DFT results

* HgMgSeTe in R3m: CHGNet 0.3.0+D3(BJ) (machine-learned potential) (remark: doubtful: it relaxed to a cell whose proportions differ from the given one's by over 8%) atomic volume 29.6 Å³ per atom
* rhombohedral AgPd3Zn4 in R-3m, at 4 GPa: PBEsol cell parameter a 5.621 angstrom, c lattice constant 12.27 angstrom, density ρ 10.22 g/cm3, mean distance to the closest neighbouring atom 2.611 angstrom, shortest bond length from Ag to its first coordination sphere 2.611 angstrom, maximum first-shell bond length around silver 2.810 angstrom
* monoclinic WNb3STe7 in Pm: LDA (remark: doubtful: it includes the strain energy of another functional's geometry) E_f -0.41 eV per atom
* trigonal ordered HgBeS1.5Se0.5 in P3m1: r2SCAN E_f -0.52 eV per atom
* rhombohedral ordered PbS0.75Te0.25 in R-3m: r2SCAN atomic volume 28.5 Å³ per atom
* zinc-blende Si0.5Ge0.5, +1.8% shear strain between [110] and [001]: PBE (remark: doubtful) low-frequency dielectric constant 15.8
* monoclinic ordered Ge0.5Si2.5N4 in Pm, -1% uniaxial strain along [010]: r2SCAN atomic volume 10.6 Å³ per atom
* rhombohedral WMoN in R3m, at 1.5 GPa: AM05 average DOS within approximately ±0.2 eV of the Fermi level 0.538 states/eV per atom, avg. Fermi velocity v_F 4.122 10⁵ m/s
* wurtzite ZnS in P63mc, started as wurtzite: PET-OMat-S (machine-learned potential) relative energy vs. the R3m polymorph 1.28 meV/atom
* rhombohedral B2NSb in R3m: MACE-MPA-0 (machine-learned potential) (remark: doubtful: it relaxed to a cell whose proportions differ from the given one's by over 8%) atomic volume 11.2 Å³ per atom
* trigonal Zr3Si5C8 in P3m1, +1% uniaxial strain along [0001]: RPBE electron band mass 0.86 mₑ
* rhombohedral ordered Si0.5Ge0.25Sn0.25 in R3m, -3.6% biaxial strain in the (0001) plane: r2SCAN average DOS within approximately ±0.2 eV of the Fermi level 0.128 states/eV per atom
* trigonal Ti4Al2CN in P-3m1, -1.5% biaxial strain in the (0001) plane: SevenNet-0 (machine-learned potential) atomic volume 13.4 Å³ per atom
* Ca3PbF8 in Cmmm, -1.5% biaxial strain in the (001) plane: PBE maximum first-shell bond length around lead 2.522 angstrom, (001) out-of-plane strain 1.551 %
* cubic perovskite SrSnO3: r2SCAN density ρ 6.278 g/cm3, mean distance to the closest neighbouring atom 2.202 angstrom, cell parameter a 4.067 angstrom, average distance from the Sn site to its 6 nearest neighbors 2.034 angstrom; vs expt.: SrSnO3 (orthorhombic, Pnma): density 6.56 g/cm³ (powder, X-ray density)
* orthorhombic CoAg2Cu in Ama2, +2% uniaxial strain along [010], other dimensions held: PBE magnetization M 0.39 μB per atom